Computed values

CdGeN₂ [I4̄2d], Ag on the Cd site (Ag_Cd), with 6.25% silver
functional: HSE06 hybrid DFT
calculated gap between filled and empty levels: 1.200 eV
net spin moment of the cell: 1 μB
largest spin moment on one atom: 0.314 μB